Simulation summary

Compound & Space group & System & Functional & Remark & Result \\
\hline
Ge vacancy defect near the (001) Ge/SiO₂ interface & - & 0.8 Å into the Ge from interface 1, at a site bonded to 2 Ge + 2 O & hybrid DFT (HSE06) & one site in one model; the defect moves or rebonds away from this site; includes a wider rearrangement of the stack; the carrier is trapped on other atoms nearby; not converged with the cell's size; this method missed its lab check & defect level (-1/-3) above E_V of germanium 0.57 eV; distance of the (-1/-3) trap level below E_C of Ge 0.10 eV; (-1/-3) charge transition level above the a-SiO₂ VBM 3.95 eV; E_CBM(a-SiO₂) − ε(-1/-3) 3.52 eV \\
a shorted capacitor of polar (Pca21) Hf0.5Zr0.5O2 (001) between Cu(111) electrodes & - & 8 cation planes thick, ordered alloy, fcc Cu strained to fit the film, abrupt single-domain model, polarization counted from cubic fluorite, polarized from bottom to top, with one O moved from the film's outermost layer into the electrode at the top interface, one per 79 Å², neutral cell, planes counted from the interface that the polarization points away from & r²SCAN+rVV10 & not checked against measurements & band shift ΔE in cation layer 1 (defective minus pristine, Fermi levels aligned) -0.04 eV; band shift ΔE in cation layer 2 (defective minus pristine, Fermi levels aligned) -0.06 eV; band shift ΔE in cation layer 3 (defective minus pristine, Fermi levels aligned) -0.07 eV; band shift ΔE in cation layer 4 (defective minus pristine, Fermi levels aligned) -0.09 eV; band shift ΔE in cation layer 5 (defective minus pristine, Fermi levels aligned) -0.10 eV; band shift ΔE in cation layer 6 (defective minus pristine, Fermi levels aligned) -0.14 eV \\
bare AlN(10-10) surface & - & C atom (bonded to H and 2 C, and to Al of the surface; C-C 1.41 to 1.48 Å, C-surface Al 2.14 Å) of adsorbed Pt(MeCp)Me3 (with a ligand detached from its metal), 1.08 nm⁻² coverage & HSE06 ΔSCF on r²SCAN+rVV10 geometries & not checked against measurements; partly dissociated, with a bond stretched by over 18% & core-level C 1s binding-energy shift (relative to C bonded to H, 2 C and Pt in gaseous Pt(MeCp)Me3, 1.41, 1.43 and 2.33 Å from its heavy neighbours) -1.24 eV \\
arsenic segregated at the Cu(111)∥Ru(0001) coincidence interface & - & most stable site, one solute atom per 0.72 nm², matched at 13:12 surface cells, rotated by 16.1°, Ru strained by -2.7% and -2.7% & DFT (r2SCAN) & an idealized interface, with no sites tried inside the Ru & solute-to-nearest-Cu distance for the As solute 2.43 angstrom; solute-to-nearest-Ru distance for the As solute 2.43 angstrom; Bader charge of the As solute -0.28 e; Voronoi polyhedral volume of the As solute atom 12.6 Å³ \\
CH₃CH(CH₃)OH on PF₃/Ir(111) at a precoverage of 2.9 PF₃/nm² & - & cell cross-section 1.03 nm^2 & rev-vdW-DF2 & this method missed its lab check on clean surfaces & energy of adsorption (negative = exothermic) -0.94 eV; shift in adsorption energy vs. the clean surface (positive if weaker) -0.07 eV \\
prereaction complex for the ligand exchange PtHF₅(g) + AlH₃(g) → PtH₂F₄(g) + AlH₂F(g) & - & triplet state & PBE0-D3(BJ)//ωB97X-D3(BJ) & not checked against measurements; a species has a lower, rearranged form; strong spin-orbit coupling is left out & ΔH_298 with respect to the isolated reactants -392.4 kJ/mol \\
amorphous oxide of In and Ga in the atomic ratio 1:2 & - & O atom (bonded to 1 In and 2 Ga at 1.81 to 2.14 Å), sample 6, generated by quenching, no defect introduced & r²SCAN with semicore states & such values missed their lab check; a learned potential made the glass & ¹⁷O C_Q 5.17 MHz \\
Ni (bulk) & Fm-3m & etch reaction Ni(s) + CO(g) → Ni(CO)(g) & RPBE//r²SCAN+rVV10 & not checked against measurements & overall energy of reaction per atom etched 1.79 eV \\
I-exchanged Si(110):H (one H per top Si atom) with 4.8 H per nm² converted to I & - & 1.25 nm^2 surface supercell & HSE06//r²SCAN+rVV10 & r2SCAN+rVV10 missed its lab check on level shifts & E_vac(modified) − E_vac(unmodified), each relative to the potential deep in the slab 0.58 eV \\
In-Ga-Zn oxide (amorphous, 2:1:3 metal atomic ratio) & - & Zn atom (bonded to 3 O; 3.77 Å from the defect) at an O vacancy holding two H (charge +2; as one H on metal and a hydroxyl; the missing O was bonded to 3 In and 1 Zn; nearest metals In at 2.1 Å, In at 2.1 Å, Zn at 2.5 Å, In at 2.6 Å and Zn at 3.2 Å) & LAK on r²SCAN geometries & such values missed their lab check; a learned potential made the glass & QCC C_Q for Zn-67 50.8 MHz \\
adlayer of chd on Al/Ru-terminated RuAl(110) & - & 1.77 nm² cell, chd: 1,3-cyclohexadiene & rev-vdW-DF2 & lies above a mixture of thinner and denser layers in rev-vdW-DF2 & work function Φ at 2.8 nm⁻² 3.63 eV; mean Bader charge per adsorbate at 2.8 per nm² -0.57 e \\
Sb_Si defect near the polar-face SiO₂/4H-SiC interface & - & in 4H-SiC at a depth of 1.3 Å from its C-face (000-1) interface with SiO₂ (no. 2), 4 C in the site's first shell & DFT (r2SCAN) & one site in one model; includes a wider rearrangement of the stack; not converged with the cell's size; the same calculation in HSE06 missed its lab check & position of the +1/-1 charge transition level relative to the valence-band maximum of 4H-SiC 1.77 eV \\
single Sc_Si defect 1.9 Å beneath the Si-terminated NbSi₂(10-12) surface & - & - & RPBE on rescaled rev-vdW-DF2 geometries & the same calculation in rev-vdW-DF2 missed its lab check on pure metals & ΔE_sub (Sc from Sc(s), Si to Si(s)) 1.61 eV; E_seg (vs. equivalent site 4.1 Å deep, negative when this site is preferred) 0.25 eV \\
β-gallium sesquioxide & - & substitutional W on the Ga site (W_Ga), charge 0, spin 3/2, on the Ga site with 6 O at a mean 2.00 Å, about Cs symmetry, nucleus: Ga with 6 O at 1.93 to 2.09 Å, 3.13 Å from the atom with the most spin, mean of 2 alike & DD-PBE0 on HSE06 geometries & the isotropic part lacks core polarization & gallium-69 contact hyperfine constant 51.8 MHz; dipolar hyperfine coupling T(⁶⁹Ga) (A∥ = A_iso + 2T) 0.79 MHz \\
InGaZnO₄ (amorphous, quench rate = 270 K/ps) & - & H atom (neighbours Ga at 1.79 Å (which has 5 O), In at 1.97 Å (5 O); nearest O at 2.45 and 2.56 Å) at an O vacancy with one H 3.7 Å away (charge 0; as H on metal; the missing O was bonded to 2 In and 1 Ga; the metals nearest to the vacant site are In at 2.0 Å, Zn at 2.2 Å, Zn at 2.6 Å, Zn at 2.7 Å and Ga at 2.9 Å) & HSE06 on r²SCAN geometries & not checked against measurements; a learned potential made the glass; it may ionize in a larger cell & ¹H a_iso 26.6 MHz; smallest-magnitude principal value of the ¹H hyperfine tensor 24.7 MHz; principal ¹H hyperfine coupling constant of intermediate magnitude 25.8 MHz; ¹H hyperfine interaction along the principal axis of strongest coupling 29.2 MHz \\
Y at the bcc Mo Σ3(110) twist grain boundary & - & one solute per 0.84 nm² of boundary area & DFT (PBEsol) & the same calculation in r2SCAN missed its lab check & lowest segregation energy, referenced to a substitutional site in bulk Mo (negative values favour segregation) -0.04 eV \\
MoN & Pnma & La migration by the vacancy mechanism, on Mo's site, paired with a vacancy of Mo, axes b < c < a & optB86b-vdW on r²SCAN geometries & not checked against measurements; the perfect host can distort, which makes this less sure; a structure wasn't relaxed in its final electronic state & solute–vacancy binding energy (positive = attractive) 1.50 eV \\
bare RuO₂(110) surface & - & ordered monolayer of the carboxylic acid C13H26O2 (R-COOH → RCOO* + H*, R = dodecyl, H* on a surface anion), coverage 3.4 molecules nm⁻², 2 per surface cell & rev-vdW-DF2 & this kind of calculation missed its lab check; r2SCAN+rVV10's magnetism here may be an artefact; such tilts were far too large; without spin, though the layer may be magnetic & average angle between the molecular tails and the surface normal 53.5 degrees \\
alpha-quartz silicon(IV) oxide & P3₂21 & Ge-H pair (Ge_Si–Hᵢ), charge-state-specific ground-state geometry & hybrid DFT (HSE06) & not checked against measurements & minimum eigenvalue of the elastic dipole tensor P(q = +1), electron chemical potential at the VBM (positive for a defect that expands the host) -1.5 eV; elastic dipole P_mid (intermediate eigenvalue, positive for outward expansion of the crystal), charge +1, E_F = VBM 0.5 eV; elastic dipole tensor, max. principal value (q = +1, E_F at VBM, > 0 for expansion) 1.3 eV \\
2H-MoSe₂ (P63/mmc) substitutionally doped with ruthenium to 6.7×10²⁰ cm⁻³ (4.17% of the molybdenum sites) & - & bulk layered, fixed cell of the undoped crystal (r2SCAN+rVV10), periodic neutral dopants, C2v site, SOC excluded & TASK on r²SCAN+rVV10 geometries & not checked against measurements; another form is close in energy, and other methods may prefer it & conduction band edge shift ΔE_c on doping (lowest split level) -0.300 eV; spectral weight of the lowest level formed by splitting of the conduction band edge E_c 11 %; doping-induced shift of the second-lowest level of the split conduction band edge -0.154 eV; unfolding weight of the second CBM sublevel in order of increasing energy 11 %; shift of the third-lowest component of the split CBM relative to the undoped CBM -0.006 eV; SW of the third-lowest conduction-band-edge sublevel 51 % \\
NbAl3 & I4/mmm & D022 structure, in shear on (110) along [1-10], other stresses relaxed & DFT (PBEsol) & the same calculation in r2SCAN missed its lab check; in r2SCAN an instability sets in before the peak & theoretical strength in shear τ_th (first local maximum of the Cauchy stress) 11.5 GPa \\
monoclinic hafnium(IV) oxide & P2₁/c & substitutional Os on the Hf site (Os_Hf), charge +3, spin 1/2, about C1 symmetry, nucleus: O with 1 Os at 1.84 Å and 2 Hf at 2.31 Å, 1.84 Å from the atom with the most spin & hybrid DFT (HSE06) & - & site-projected net spin of p character (PAW sphere) 0.082 electrons \\
amorphous oxide of In and Zn in the atomic ratio 2:1 & - & In atom (bonded to 5 O; 3.33 Å from the defect) at interstitial H (charge +1; as a hydroxyl; nearest metals Zn at 2.4 Å, In at 2.6 Å, In at 2.7 Å, In at 2.7 Å and Zn at 3.0 Å) & DFT (r2SCAN) & not checked against measurements; a learned potential made the glass; includes a lasting rearrangement of the glass; without the cell's charged background, about 0.2 eV higher per unit of positive charge; with the core hole its sign may differ & initial-state ΔBE(In 1s) vs. the In mean in the defect-free film 0.27 eV; In 1s BE shift (initial state only, same atom, defective minus pristine) -0.15 eV \\
Na/Sc co-doped zinc-blende ZnO (25% Na and 25% Sc, as fractions of cation sites) & - & fully relaxed, single Zn₂₄Na₁₂Sc₁₂O₄₈ SQS & DFT (r2SCAN) & not checked against measurements & energy relative to the rock salt phase 197.7 meV per formula unit \\
WSi2 & I4/mmm & N trapped at a vacancy of Si, N next to 1 Si and 4 W & DFT (r2SCAN) & rough, from a coarse k-mesh & trace of the relaxation volume tensor -0.8 Å³ \\
amorphous In-Ga oxide (In:Ga = 1:1) & - & O atom (bonded to 2 In and 1 Ga at 1.84 to 2.12 Å), defect-free, quenched sample 8 & r²SCAN with semicore states & such values missed their lab check; a learned potential made the glass & ¹⁷O C_Q 3.75 MHz \\
TS3 for Si–O cleavage by H₃PO₄ in the SiO₂ cluster model Si(OH)₃-OSi(OH)₃ in aqueous solution & - & 1 further explicit water, etchant at 1 mol/L, associative path; at this point: Si-O breaks & B3LYP-D4/C-PCM & - & distance between the central Si and the leaving O 2.210 angstrom; absolute value of the imaginary frequency 98 cm-1 \\
amorphous oxide of In and Ga in the atomic ratio 3:1 & - & O atom (of a hydroxyl; neighbours In at 2.25 Å (which has 5 O), In at 2.28 Å (6 O), In at 2.36 Å (7 O); H at 1.013 Å; 1.01 Å from the defect) at interstitial H (charge -1; as a hydroxyl; nearest metals In at 2.5 Å, In at 2.5 Å, In at 2.6 Å, In at 2.8 Å and In at 3.2 Å) & LAK on r²SCAN geometries & such values missed their lab check; a learned potential made the glass; metals trap two of the electrons, and in HSE06 such forms are almost never as stable as charge +1; includes a lasting rearrangement of the glass; the sign means little, as η is near 1 & ¹⁷O C_Q -4.00 MHz; asymmetry parameter of the nuclear quadrupole interaction 0.75 \\
gaseous Ir(iPr-amd)(CO)2 & - & name: dicarbonyl(N,N'-diisopropylacetamidinato)iridium & G0W0@ωB97X-D3(BJ)//ωB97X-D3(BJ) & not checked against measurements & E_B of occupied level 1 (numbered from the HOMO, degenerate levels grouped) 7.6 eV; E_B of occupied level 2 (numbered from the HOMO, degenerate levels grouped) 7.8 eV; E_B of occupied level 3 (numbered from the HOMO, degenerate levels grouped) 8.6 eV; E_B of occupied level 4 (numbered from the HOMO, degenerate levels grouped) 9.3 eV; E_B of occupied level 5 (numbered from the HOMO, degenerate levels grouped) 9.8 eV; E_B of occupied level 6 (numbered from the HOMO, degenerate levels grouped) 10.6 eV \\
gas-phase abstraction Sc(Me-amd)3 + OH → Sc(CH3NC(CH2)NCH3)(Me-amd)2 + H2O & - & Me-amd: N,N'-dimethylacetamidinate & r²SCAN-D4//ωB97X-D3(BJ) & the same calculation in ωB97M-V missed its lab check on transition metals' reaction enthalpies & ΔH_rxn at 298 K -95.9 kJ/mol \\
amorphous oxide of Ga and Zn in the atomic ratio 2:1 & - & Ga atom (bonded to 4 O; 3.72 Å from the defect) at an O vacancy (charge +2; the missing O was bonded to 3 Ga and 1 Zn; nearest metals Ga at 2.4 Å, Ga at 2.4 Å, Ga at 2.5 Å, Zn at 2.7 Å and Zn at 3.0 Å) & HSE06 on r²SCAN geometries & such values missed their lab check; a learned potential made the glass; includes a lasting rearrangement of the glass & ⁷¹Ga quadrupole coupling C_Q (eQV_zz/h) -20.0 MHz \\
fluorinated w-ZnO(10-10), 11.9 F nm⁻² & - & surface Zn atom (bonded to 2 F and O, and to S of the adsorbate; 0.2 Å below the adsorbate-free surface's top heavy atom) beside intact adsorbed EtSH, 0.75 nm⁻² coverage & r²SCAN ΔSCF on r²SCAN+rVV10 geometries & its lab check passed, but had no case like this; the surface is metastable, as it has a lower form; its calibration, in a metal, may not carry over; a bond of the surface opens & Zn 2p3/2 BE (vs. E_vac of the adsorbate-free surface, one-point calibration to experiment) 1028.74 eV \\